Q: What does MGGAC give for Y2FeIn8 (space group Cmmm, No. 65) (remark: not the ground state; doubtful)?
A: The DOS near EF (about ±0.4 eV) is 0.457 states/eV per atom.

Q: What does DFT-PBEsol give for Fe substituting for Al in YIrAl4Si2 (space group P4/mmm) (1 in 16)?
A: The DOS near EF (about ±0.4 eV) is 0.324 states/eV per atom, the spin polarization near the Fermi level is -9.24 %, the net spin magnetization integrated over the cell is 1.643 Bohr magnetons and the highest spin magnetic moment among all atomic sites is 1.763 Bohr magnetons.

Task: estimate the DFT-PBEsol result for a neutral magnesium vacancy in Mg2YPd4Sn (space group R-3m, No. 166) (32-atom simulation cell).
Answer: DOS near EF (about ±0.4 eV) 0.383 states/eV per atom

Q: What does DFT-PBEsol give for Y6Ge2As3Se (space group P-1, No. 2)?
A: The DOS near EF (about ±0.4 eV) is 0.363 states/eV per atom.

Task: estimate the DFT-HSE06 result for a neutral aluminum vacancy (site 4 of 4) in YZr3Al8 (space group R3m, No. 160) (36-atom simulation cell).
Answer: DOS near EF (about ±0.4 eV) 0.396 states/eV per atom

Q: What does HISS give for Co2HfSi2 (space group I4/mmm, No. 139)?
A: The DOS near EF (about ±0.4 eV) is 0.260 states/eV per atom.

Q: What does HSEsol give for substitutional tantalum on the rhodium site in NbRh (space group P4/mmm, No. 123) (on 1 of 16 sublattice sites)?
A: The DOS near EF (about ±0.4 eV) is 0.551 states/eV per atom.

Q: What does LAK give for In2NSb (space group Pmc2_1, No. 26)?
A: The DOS near EF (about ±0.4 eV) is 0.161 states/eV per atom.